{"formula": "α-MoTe2", "case": "point defect Hf(Mo)", "xc": "DD-RSH-CAM", "nearest-neighbour distance dNN of Hf (neighbour: Te), charge 0 [Å]": 2.82, "displacement of Hf from the lattice site in charge state 0 [Å]": 0.03, "nearest-neighbour distance dNN of Hf (neighbour: Te), charge -1 [Å]": 2.82, "displacement of Hf from the lattice site in charge state -1 [Å]": 0.04, "nearest-neighbour distance dNN of Hf (neighbour: Te), charge -2 [Å]": 2.82, "displacement of Hf from the lattice site in charge state -2 [Å]": 0.01}